Computed values

| Compound | Space group | Case | Method | Remark | Isotropic part of the ¹³⁹La hyperfine tensor [MHz] | Anisotropic HF constant b of ¹³⁹La (defined by A∥ = a + 2b) [MHz] |
|---|---|---|---|---|---|---|
| hexagonal La2O3 | P-3m1, trigonal | Sr–Y complex (Sr(La)–Y(La)), charge 0, spin 1/2, about C1 symmetry, nucleus: La with 7 O at 2.32 to 2.85 Å, 2.85 Å from the atom with the most spin | HSE06 | a lower, rearranged state exists; the isotropic part lacks core polarization | -1.48 | 10.7 |